Computed values

formula & system & theory & result \\
\hline
the transition state of the gas-phase protolysis Pt(CH3)(NH2)(CO)2 + NH3 → Pt(NH2)2(CO)2 + CH4 & singlet path & ωB97X-D3(BJ) & Pt-C distance (breaking bond) 2.71 Å; Pt-C Mayer bond order (breaking bond) 0.40; H-N distance (breaking bond) 1.19 Å; H-N Mayer bond order (breaking bond) 0.53; Pt-N distance (forming bond) 2.13 Å; Pt-N Mayer bond order (forming bond) 0.53 \\
transition state of the gas-phase protolysis Pt(CH3)(cod)Cl + HCl → Pt(cod)Cl2 + CH4 & singlet path; cod: 1,5-cyclooctadiene & ωB97X-D3(BJ) & Pt-C distance (breaking bond) 2.24 Å; Pt-C Mayer bond order (breaking bond) 0.51; H-Cl distance (breaking bond) 1.74 Å; H-Cl Mayer bond order (breaking bond) 0.39; Pt-Cl distance (forming bond) 2.97 Å; Pt-Cl Mayer bond order (forming bond) 0.25 \\